Simulation summary

Calculations on a surface Ni atom (bonded to H and 5 Si, and to Si of the adsorbate; 0.2 Å above the adsorbate-free surface's top heavy atom) beside intact adsorbed SiH2(NEt2)2 on bare (010) surface of NiSi (space group Pnma, b < a and b < c) (surface coverage 0.44 nm⁻²) with RPBE ΔSCF on r2SCAN+rVV10 geometries (remark: its lab check passed, but had no case like this; the thin slab distorts; the surface is metastable, as it has a lower form) yield a Ni 2p3/2 chemical shift referenced to the substrate's own Ni 2p3/2 line of -0.50 eV.